Benchmark for RuPS (P21/c)

Density
- lab: 6.04 g/cm³ (arsenopyrite type, 298 K, X-ray density)
- calculated, r2SCAN+rVV10: 6.01 g/cm³
- calculated, r²SCAN: 6.04 g/cm³
- calculated, PBE: 5.91 g/cm³
- calculated, HSE06: 6.177 g/cm³
- calculated, PBEsol: 6.178 g/cm³